DFT results

## NbW3 [Pm-3n]
PBEsol+DMFT results
largest lasting moment of a d shell in the paramagnet: 0.077 μB
largest instantaneous moment of a d shell: 1.708 μB
mass enhancement of the quasiparticles: 1.030

## FeCo4 [R-3m]
PBEsol+DMFT results
largest lasting moment of a d shell in the paramagnet: 1.649 μB
largest instantaneous moment of a d shell: 2.331 μB
mass enhancement of the quasiparticles: 2.483

## paramontroseite VO2, +2.4% biaxial strain in the (010) plane, other dimensions held
PBEsol+DMFT results
largest lasting moment of a d shell in the paramagnet: 0.735 μB
largest instantaneous moment of a d shell: 1.589 μB
mass enhancement of the quasiparticles: 2.222

## TiNb2Mn3 [P4/mmm], +1% uniaxial strain along [100]
PBEsol+DMFT results
largest lasting moment of a d shell in the paramagnet: 0.266 μB
largest instantaneous moment of a d shell: 1.892 μB
mass enhancement of the quasiparticles: 1.366